I-42m Ag2BaGeS4(001) on P21/c ZrO2(11-1); r2SCAN+rVV10; separation work 0.534 J/m²; shortest distance across the interface 2.34 Å; interfacial dipole energy 0.0359 eV
Te2SO7(110) [Pmn2_1]/SrAgP(10-12) [P6_3/mmc] interface; r2SCAN+rVV10; separation work 1.37 J/m²; shortest distance across the interface 1.68 Å; interfacial dipole energy 1.44 eV
P21/m HfTe3(001) on F-43m AlAs(110); r2SCAN+rVV10 (remark: this method failed a lab check: work of separation); separation work 0.423 J/m²
BaCu2O2(112) [I4_1/amd]/Si(111) [Fd-3m] interface; r2SCAN+rVV10; separation work 2.84 J/m²; shortest distance across the interface 1.67 Å; interfacial dipole energy -1.27 eV
Fm-3m SnF3(110) on F-43m YNiBi(110), fit 2; r2SCAN+rVV10; separation work 1.94 J/m²; shortest distance across the interface 2.12 Å; interfacial dipole energy 1.26 eV
Bi2GeTe4(0001) [R-3m]/Si(100) [Fd-3m] interface, coincidence cell 4; r2SCAN+rVV10; separation work 0.626 J/m²; shortest distance across the interface 2.63 Å; interfacial dipole energy -0.279 eV
Mg(0001) [P6_3/mmc]/FeAs2(010) [Pnnm] interface; r2SCAN+rVV10 (remark: this method failed a lab check: work of separation); separation work 1.42 J/m²
Cs2HgO2(001) [I4/mmm]/SrTiO3(100) [Pm-3m] interface; r2SCAN+rVV10; separation work 0.318 J/m²; shortest distance across the interface 3.25 Å; interfacial dipole energy -1.20 eV
Pm-3m VRh3(111) on Pbcn W2C(010); r2SCAN+rVV10; separation work 5.39 J/m²; shortest distance across the interface 2.05 Å; contact potential across the interface 0.443 eV
YIr2(111) [Fd-3m]/YSb(100) [Fm-3m] interface; r2SCAN+rVV10; separation work 2.34 J/m²; shortest distance across the interface 2.59 Å; contact potential across the interface -0.484 eV
La2O3(01-11) [P-3m1]/LaOS(110) [Cmce] interface; r2SCAN+rVV10; separation work 0.992 J/m²; shortest distance across the interface 2.26 Å; interfacial dipole energy 0.0309 eV
Ni(111) [Fm-3m]/AlInN2(010) [Pmc2_1] [wurtzite (10-10)] interface; r2SCAN+rVV10 (remark: this method failed a lab check: work of separation); separation work 2.61 J/m²
Ta2B(101) [I4/mcm]/MgF2(100) [P4_2/mnm] interface; r2SCAN+rVV10 (remark: this method failed a lab check: work of separation); separation work 0.922 J/m²
R-3m BaGeF6(11-20) on I4/mmm BaO2(110); r2SCAN+rVV10; separation work 0.483 J/m²; shortest distance across the interface 2.45 Å; interfacial dipole energy 1.42 eV
R-3m KYS2(0001) on Fm-3m ZrO2(111); r2SCAN+rVV10; separation work 0.206 J/m²; shortest distance across the interface 2.91 Å; interfacial dipole energy -0.782 eV
Pt(111) [Fm-3m]/Tc(0001) [P6_3/mmc] interface; r2SCAN+rVV10; separation work 5.70 J/m²; shortest distance across the interface 2.70 Å; contact potential across the interface 1.09 eV